1. theta-aluminium oxide, Hf-Mg pair (HfAl–MgAl), charge state +1, total spin 1/2, Al sites with CN = 6 (avg. Al–O 1.93 Å) and CN = 6 (avg. 1.93 Å), point group ≈ C1: DD-PBE0 on HSE06 geometries (remark: HSE06, which gave the structure, may spread the hole too far) total aluminum spin population -0.01 electrons, total hafnium spin population 0.00 electrons, total magnesium spin population 0.00 electrons, total oxygen spin population 1.02 electrons
2. wurtzite aluminium nitride, Be-Be pair (BeAl–BeAl), net charge -1, electron spin 1/2, roughly Cs local symmetry: DD-PBE0 on HSE06 geometries total aluminum spin population 0.01 electrons, total beryllium spin population 0.01 electrons, total nitrogen spin population 0.98 electrons